According to ωB97M-V//ωB97X-D3(BJ), the gas-phase dissociative electron attachment e⁻ + BH2(SMe) → BH2 + SMe⁻ (remark: not checked against measurements) has a thermochemical threshold at 0 K of 3.01 eV.
At the ωB97M-V/SMD//B3LYP-D4 level, the aqueous cleavage of the Ti-O bond of Ti(OH)3-OTi(OH)3 (a cluster model of TiO2) by OH⁻ (3 further explicit waters, etchant at 1 mol/L, hydrolysis) (remark: this method missed its lab check; the change with temperature is unreliable; the metal has fewer neighbors than in many solids, so may react far more easily than its film; the metal may hold too few waters; ωB97M-V's barriers on metals are below measured ones; forms with a further bridge, which can be much lower, were left out) shows a Gibbs free energy barrier at 80 °C (largest rise from the reactants or any preceding minimum) of 36.8 kJ/mol and a log10 k (Eyring, per bond, k in s⁻¹, 80 °C, 1 M etchant) of 7.4.
According to r²SCAN + SOC, orthorhombic Pd$_{5}$Al$_{3}$ (Pbam) (crystal structure from r2SCAN, cell edges c, a, b in order of increasing length) has a ballistic conductance per unit area across the (111) plane of 0.434 ×10¹⁵ S/m².
At the HISS level, Cl on O's site in amorphous InGaZnO4 of low density (5.24 g/cm³) (at an O site originally bonded to Ga at 1.82 Å, Zn at 1.90 Å, In at 2.11 Å) (remark: a learned potential made the glass; not checked against measurements; one site in one model) shows an energy change on filling the oxygen vacancy from ½Cl$_{2}$ (charge 0 before and +1 after, Fermi level at the conduction band edge, negative if favourable) of -1.60 eV and an energy change on filling the oxygen vacancy from ½Cl$_{2}$ (charge +2 before and +1 after, Fermi level at the conduction band edge, negative if favourable) of -3.13 eV.
According to transition-state theory on r²SCAN-D4//PBE0-D3(BJ), the gas-phase reaction Sn(OMe)4 + H2O → Sn(OH)(OMe)3 + MeOH (remark: not checked against measurements; the saddle lies below the separated products; the reactants first form a complex; the barrier from the reactants' complex may be much higher) has a log10(k′/s⁻¹), with k′ the pseudo-first-order rate constant at 100 Pa co-reactant and 200 °C of 5.0, a log10(k′/s⁻¹), with k′ the pseudo-first-order rate constant at 100 Pa co-reactant and 300 °C of 4.6 and a log10(k′/s⁻¹), with k′ the pseudo-first-order rate constant at 100 Pa co-reactant and 400 °C of 4.2.
At the DFT (r2SCAN) level, Cl at the Σ5 (310)[001] symmetric tilt grain boundary in bcc Mo (substituted for Mo, areal solute concentration 3.19 atoms/nm²) shows a minimum Cl-Mo distance of 2.37 Å, a Bader charge on the chlorine solute of -0.83 e and an expansion normal to the boundary relative to the clean boundary of -0.05 Å.
According to RPBE//rev-vdW-DF2, scission of SiHCH2CHCH2* into SiCH2CHCH2* and H* on the (100) face of the δ phase of Ni2Si terminated by Ni (axes b < a < c) (remark: not checked against measurements) has a ΔE$_{rxn}$ (species adsorbed separately) of -0.14 eV.
According to DFT (r2SCAN), a recoiling C atom in C (Fd-3m) (bonded to 4 C, 184-atom cell at 0 K, kicked along [-1 -0.48 0.9], 16° from pointing at a bonded neighbour, on a line that passes 0.4 Å from the C atom 1.5 Å ahead, one trajectory after a recoil of 56.3 eV) (remark: not checked against measurements; run without spin, though a magnetic state lies lower) has a stored defect energy after relaxation of 16.55 eV.